First-principles data

LAK on r2SCAN geometries gives an O atom (bonded to 1 In, 1 Ga and 1 Zn; 3.14 Å from the defect) at an O vacancy (charge 0; the missing O was bonded to 1 In, 1 Ga and 1 Zn; nearest metals Ga at 1.4 Å, Zn at 1.6 Å, In at 2.4 Å, Ga at 3.1 Å and In at 3.4 Å) in amorphous In-Ga-Zn oxide (In:Ga:Zn = 1:3:2) (remark: such values missed their lab check; a learned potential made the glass) a ¹⁷O quadrupolar coupling constant C_Q of 5.09 MHz.
HSE06 on r2SCAN geometries predicts that an O atom (bonded to 4 Zn; 3.06 Å from the defect) at an O vacancy holding one H (charge +1; as H on metal; the missing O was bonded to 4 Zn; nearest metals Zn at 1.9 Å, Zn at 2.1 Å, Zn at 2.4 Å, Zn at 2.8 Å and Zn at 2.9 Å) in amorphous oxide with a metal composition of In:Ga:Zn = 1:1:4 (remark: such values missed their lab check; a learned potential made the glass) has a ¹⁷O quadrupolar coupling constant C_Q of -1.13 MHz.
r2SCAN with semicore states gives an O atom (bonded to 2 In and 2 Zn at 1.98 to 2.20 Å) in low-density a-InGaZnO4 (ρ = 4.75 g/cm³) (no defects, quench #2) (remark: such values missed their lab check; a learned potential made the glass) a ¹⁷O quadrupolar coupling constant C_Q of -2.46 MHz.
LAK on r2SCAN geometries gives an O atom (of a hydroxyl; neighbours Zn at 1.93 Å (which has 4 O), Zn at 2.07 Å (4 O), In at 2.43 Å (5 O); H at 0.979 Å; 0.98 Å from the defect) at interstitial H (charge +1; as a hydroxyl; nearest metals Zn at 2.4 Å, Zn at 2.5 Å, In at 2.8 Å, Ga at 3.0 Å and In at 3.1 Å) in amorphous oxide with a metal composition of In:Ga:Zn = 2:1:2 (remark: such values missed their lab check; a learned potential made the glass; the sign means little, as η is near 1) a ¹⁷O quadrupolar coupling constant C_Q of -5.45 MHz and a quadrupole asymmetry parameter η of 0.83.
LAK on r2SCAN geometries predicts that an O atom (bonded to 1 In, 1 Ga and 1 Zn; 2.69 Å from the defect) at interstitial H (charge -1; as H on metal; nearest metals Ga at 1.8 Å, In at 1.9 Å, Ga at 2.8 Å, In at 3.1 Å and In at 3.3 Å) in amorphous oxide with a metal composition of In:Ga:Zn = 2:2:1 (remark: such values missed their lab check; a learned potential made the glass; usually not the lowest form at this charge) has a ¹⁷O quadrupolar coupling constant C_Q of 4.83 MHz.
LAK on r2SCAN geometries predicts that an O atom (bonded to 3 Ga; 3.10 Å from the defect) at interstitial H (charge +1; as a hydroxyl; nearest metals Ga at 2.4 Å, Ga at 2.5 Å, In at 2.7 Å, Ga at 2.8 Å and Ga at 3.0 Å) in amorphous InGaO_x (In/Ga = 1/5) (remark: such values missed their lab check; a learned potential made the glass) has a ¹⁷O quadrupolar coupling constant C_Q of 5.60 MHz.
LAK on r2SCAN geometries gives an O atom (of a hydroxyl; neighbours Ga at 1.86 Å (which has 4 O), In at 2.14 Å (5 O); H at 1.038 Å; 1.04 Å from the defect) at interstitial H (charge +1; as a hydroxyl; nearest metals Ga at 2.4 Å, In at 2.7 Å, Ga at 2.8 Å, In at 2.9 Å and In at 3.1 Å) in amorphous In-Ga oxide (In:Ga = 1:1) (remark: such values missed their lab check; a learned potential made the glass; includes a lasting rearrangement of the glass) a ¹⁷O quadrupolar coupling constant C_Q of 5.82 MHz and a quadrupole asymmetry parameter η of 0.19.
DFT-r2SCAN predicts that an O atom (bonded to 4 In; 3.05 Å from the defect) at an O vacancy holding one H (charge -1; as H on metal; the missing O was bonded to 2 In, 1 Ga and 1 Zn; nearest metals Zn at 1.9 Å, Ga at 2.0 Å, In at 2.1 Å, In at 2.4 Å and Ga at 3.4 Å) in amorphous oxide with a metal composition of In:Ga:Zn = 3:1:2 (remark: such values missed their lab check; a learned potential made the glass; it may ionize in a larger cell; metals trap two of the electrons, and in HSE06 such forms are almost never as stable as charge +1; the sign means little, as η is near 1) has a ¹⁷O quadrupolar coupling constant C_Q of -2.12 MHz and a quadrupole asymmetry parameter η of 0.98.
HSE06 on r2SCAN geometries predicts that an O atom (bonded to 4 Zn; 3.91 Å from the defect) at interstitial H (charge +1; as a hydroxyl; nearest metals Zn at 2.5 Å, Zn at 2.5 Å, Zn at 2.5 Å, Zn at 2.6 Å and Zn at 2.7 Å) in amorphous InZnO_x (In/Zn = 1/5) (remark: such values missed their lab check; a learned potential made the glass; the sign means little, as η is near 1) has a ¹⁷O quadrupolar coupling constant C_Q of -1.75 MHz.
DFT-r2SCAN gives an O atom (bonded to 2 In and 2 Zn; 3.81 Å from the defect) at interstitial H (charge -1; as H on metal; nearest metals In at 1.9 Å, In at 1.9 Å, Zn at 2.8 Å, Zn at 2.9 Å and In at 3.1 Å) in amorphous InZnO_x (In/Zn = 5/1) (remark: such values missed their lab check; a learned potential made the glass; usually not the lowest form at this charge; includes a lasting rearrangement of the glass) a ¹⁷O quadrupolar coupling constant C_Q of -2.43 MHz and a quadrupole asymmetry parameter η of 0.83.
LAK on r2SCAN geometries gives an O atom (bonded to 3 Zn; 2.79 Å from the defect) at an O vacancy holding one H (charge +1; as H on metal; the missing O was bonded to 1 Ga and 3 Zn; nearest metals Ga at 1.7 Å, Zn at 2.1 Å, Zn at 2.4 Å, Zn at 2.8 Å and Zn at 3.3 Å) in amorphous In-Ga-Zn oxide (In:Ga:Zn = 1:3:6) (remark: such values missed their lab check; a learned potential made the glass) a ¹⁷O quadrupolar coupling constant C_Q of 4.12 MHz.
HSE06 on r2SCAN geometries gives an O atom (bonded to 1 In and 2 Ga; 3.40 Å from the defect) at interstitial H (charge -1; as a hydroxyl; nearest metals Zn at 2.5 Å, Zn at 2.6 Å, In at 2.6 Å, In at 2.8 Å and Ga at 2.8 Å) in amorphous oxide with a metal composition of In:Ga:Zn = 2:1:1 (remark: such values missed their lab check; a learned potential made the glass; metals trap two of the electrons, and in HSE06 such forms are almost never as stable as charge +1; includes a lasting rearrangement of the glass) a ¹⁷O quadrupolar coupling constant C_Q of 5.98 MHz.
LAK on r2SCAN geometries predicts that an O atom (bonded to 2 In, 1 Ga and 1 Zn; to 1 In, 1 Ga and 1 Zn without the defect; 3.80 Å from the defect) at an O vacancy holding one H (charge -1; as H on metal; the missing O was bonded to 3 In and 1 Zn; nearest metals In at 2.2 Å, In at 2.2 Å, Zn at 2.3 Å, In at 2.3 Å and Ga at 3.2 Å) in amorphous oxide with a metal composition of In:Ga:Zn = 4:2:3 (remark: such values missed their lab check; a learned potential made the glass; it may ionize in a larger cell; metals trap two of the electrons, and in HSE06 such forms are almost never as stable as charge +1) has a ¹⁷O quadrupolar coupling constant C_Q of -2.56 MHz.
HSE06 on r2SCAN geometries gives an O atom (bonded to 2 In and 1 Ga at 1.82 to 2.15 Å) (the lower in coupling of 2 such) in amorphous In-Ga oxide (In:Ga = 1:2) (defect-free, quenched sample 2) (remark: such values missed their lab check; a learned potential made the glass) a ¹⁷O quadrupolar coupling constant C_Q of 4.34 MHz.
DFT-r2SCAN gives an O atom (bonded to 1 In and 2 Ga; to 2 In and 2 Ga without the defect; 3.91 Å from the defect) at interstitial H (charge -1; as H on metal; nearest metals In at 1.9 Å, In at 1.9 Å, Ga at 2.5 Å, Ga at 2.6 Å and In at 3.2 Å) in amorphous InGaO_x (In/Ga = 2/1) (remark: such values missed their lab check; a learned potential made the glass; usually not the lowest form at this charge; includes a lasting rearrangement of the glass) a ¹⁷O quadrupolar coupling constant C_Q of 3.76 MHz and a quadrupole asymmetry parameter η of 0.57.
r2SCAN with semicore states predicts that an O atom (bonded to 1 In and 2 Ga at 1.86 to 2.09 Å) in amorphous oxide with a metal composition of In:Ga:Zn = 1:4:1 (no defects, quench #2) (remark: such values missed their lab check; a learned potential made the glass) has a ¹⁷O quadrupolar coupling constant C_Q of 5.13 MHz.
HSE06 on r2SCAN geometries gives an O atom (bonded to 1 In and 3 Zn; 3.30 Å from the defect) at interstitial H (charge +1; as a hydroxyl; nearest metals Zn at 2.3 Å, In at 2.6 Å, In at 2.8 Å, In at 2.9 Å and Zn at 3.2 Å) in amorphous In-Zn oxide (In:Zn = 1:2) (remark: such values missed their lab check; a learned potential made the glass) a ¹⁷O quadrupolar coupling constant C_Q of 2.16 MHz.
r2SCAN with semicore states gives an O atom (bonded to 2 In and 2 Zn at 1.94 to 2.14 Å) in amorphous InZnO_x (In/Zn = 1/1) (no defects, quench #1) (remark: such values missed their lab check; a learned potential made the glass) a ¹⁷O quadrupolar coupling constant C_Q of 2.79 MHz.
r2SCAN with semicore states predicts that an O atom (bonded to 3 In at 2.07 to 2.17 Å) in amorphous In2O3 (defect-free, quenched sample 4) (remark: such values missed their lab check; a learned potential made the glass) has a ¹⁷O quadrupolar coupling constant C_Q of 4.25 MHz.
r2SCAN with semicore states gives an O atom (bonded to 3 In at 2.06 to 2.11 Å) in amorphous oxide with a metal composition of In:Ga:Zn = 1:2:1 (no defects, quench #1) (remark: such values missed their lab check; a learned potential made the glass) a ¹⁷O quadrupolar coupling constant C_Q of 5.78 MHz.